1. Sr contact to CdS(0001): DFT (r2SCAN) specific interfacial energy -4.79 J/m²